Simulation summary

| compound | symmetry | system | theory | result |
|---|---|---|---|---|
| GaScN2 | R3m | on the lattice of GaAlN2 | GGA-PBEsol | lowest optical phonon at the zone centre (negative if imaginary) 82.32 cm⁻¹ |
| CaSbCl | Fmmm, orthorhombic | - | DFT-LDA | energy of formation -1.46 eV/atom |